Computed values

According to PET-MAD-S 1.6 (machine-learned potential), CsK2Au2 (No. 36) has a bulk elastic modulus of 13 GPa.
According to DFT-PBEsol, Ge substituting for Al (next to 6 Al, 3 Ta and 3 Zr) in Zr3Ta3Al2C4 (P3m1) (1 in 6) has a substitution energy E_sub of -0.5 eV.
At the DFT-r2SCAN level, Y3NiGa3Si2 (P-62m) shows an average volume per atom of 19 Å³/atom.
According to DFT-r2SCAN, the (100) surface of Cu2SnTe3 (Imm2) (6.5 Å film) has an electronic density of states near the Fermi level (within about 0.2 eV) of 0.378 states/eV per atom.